Task: estimate the r²SCAN+rVV10 result for K2RuONI5 (space group Pnma).
Answer: effective hole mass parallel to b 0.83 m_0, hole effective mass along [100] 2.2 m_0 and hole mass parallel to the c-axis 2.2 m_0

Q: What does DFT-r2SCAN give for RuO2 (space group Pa-3)?
A: The main component V_zz of the EFG tensor at Ru is -7.86 ×10²¹ V/m², the asymmetry parameter of the electric field gradient at Ru is 0.63, the absolute value of eQV_zz/h at the ruthenium nucleus is 87.5 MHz, the highest Ru NQR frequency is 24.6 MHz, the main component V_zz of the EFG tensor at O is -3.82 ×10²¹ V/m² and the asymmetry parameter of the electric field gradient at O is 0.01.

Q: What does DFT-r2SCAN give for K2TaTe3O12 (space group R-3m)?
A: The Fermi-level density of states g(E_F) in the presence of SOC is 0.15 per eV per atom.

Q: What does DFT-r2SCAN give for Ti2NbGe6 (space group C222)?
A: The product of resistivity and electron mean free path along the least favourable axis is 20.5 ×10⁻¹⁶ Ω m².

Q: What does DFT-HSE06 give for Sc3RhS6 (space group R-3)?
A: The calculated energy band gap is 1.42 eV.

Task: estimate the r²SCAN + spin-orbit coupling result for K6MoP4 (space group P63mc).
Answer: magnitude of the valence-band spin splitting 0.00 meV and magnitude of the conduction-band spin splitting 0.00 meV

Task: estimate the DFT-r2SCAN result for Cu2HfGa (space group Fm-3m).
Answer: imaginary dielectric function ε_2 (interband only) at 0.5 eV 0.49, imaginary dielectric function ε_2 (interband only) at 0.75 eV 3.2, imaginary dielectric function ε_2 (interband only) at 1 eV 6.1, imaginary dielectric function ε_2 (interband only) at 1.25 eV 9.5, imaginary dielectric function ε_2 (interband only) at 1.5 eV 13 and imaginary dielectric function ε_2 (interband only) at 2 eV 19

Q: What does r²SCAN+U give for infinite-layer CaCuO2?
A: The total magnetic moment per atom is 0.00 Bohr magnetons per atom.

Task: estimate the r²SCAN+rVV10 result for Rb3NbS4 (space group Pnma).
Answer: calculated energy band gap 2.79 eV

Q: What does DFT-r2SCAN give for LaMnNiSi2 (space group I-4m2)?
A: The formation energy is -0.69 eV atom⁻¹.

Q: What does DFT-r2SCAN give for Y3GeS2 (space group Immm)?
A: The average volume per atom is 22.7 Å^3/atom.

Task: estimate the DFT-r2SCAN result for HfNi5P (space group P4/mmm).
Answer: average volume per atom 12.2 Å^3/atom

Q: What does DFT-r2SCAN give for Nb8Ge (space group Fmmm) (remark: metallic, and in good metals electrons carry most of the heat)?
A: The electronic part of the thermal conductivity at room temperature derived from the electrical resistivity via the W–F law is 9.5 W/m-K, the B/G is 3.84, the longitudinal elastic wave velocity (v_l) is 5.27 km/s, the transverse acoustic velocity is 2.32 km/s, the average speed of sound is 2.62 km/s, the Debye temp. is 299 K and the theoretical minimum κ_L is 0.81 W/m-K.

Task: estimate the DFT-HSE06 result for C11H14Cl2O (space group P21).
Answer: calculated energy band gap 4.64 eV

Q: What does DFT-r2SCAN give for La2MgGa7 (space group P-4m2)?
A: The absolute value of eQV_zz/h at the magnesium nucleus is 7.15 MHz and the highest Mg NQR frequency is 2.15 MHz.

Q: What does DFT-r2SCAN give for BaIrSn (space group C2/m)?
A: The Fermi-level DOS projected onto Ba 5d orbitals (per eV per Ba atom) is 0.21, the Fermi-level DOS projected onto Ir 5d orbitals (per eV per Ir atom) is 0.59, the Fermi-level DOS projected onto Sn 5s orbitals (per eV per Sn atom) is 0.014 and the Fermi-level DOS projected onto Sn 5p orbitals (per eV per Sn atom) is 0.33.